| crystal | case | functional | remark | energy relative to the start at s = 0.46 Å [meV per 4-atom cell] | energy relative to the start at s = 0.52 Å [meV per 4-atom cell] | energy relative to the start at s = 0.6 Å [meV per 4-atom cell] |
|---|---|---|---|---|---|---|
| single layer Pb2SeTe of SnS type (upper: Pb and Se, lower: Pb and Te) | uniform ferroelectric switching at fixed lattice constants, s = path length over every atom | r2SCAN+rVV10 | not checked against measurements | 4.0 | 1.8 | 0.0 |